Simulation summary

DFT (PBEsol) run on Ta7Mo [I4/mmm], (100) surface, 6.9 Å film finished: work function = 4.87 eV
hybrid DFT (HSE06) run on Cu2Hf(10-11) [P6/mmm], film 6.7 angstroms in thickness finished: work function = 3.87 eV
PBEsol+SOC run on BaPt2Al2 [P4/nmm], (100) surface, 11.1 Å film finished: work function = 3.38 eV
TM run on Co2MoPt, (100) film, thickness ~7 Å, Ni replacing the outermost Co atoms finished: work function = 4.96 eV
DFT (r2SCAN) run on Al4Mn, (110) film, parent-cubic {210} orientation, with a thickness of about 9 Å (remark: doubtful) finished: work function = 4.29 eV
DFT (PBEsol) run on Mg5Rh6Bi [Cmmm], (010) surface, 19.8 Å film finished: work function = 4.30 eV
DFT (PBEsol) run on Mg5Zr4(110) [I4/mmm], film 13.9 angstroms in thickness finished: work function = 3.77 eV
SOGGA run on GaNi2Ti2(100) [P4/mbm], film 10.0 angstroms in thickness finished: work function = 3.74 eV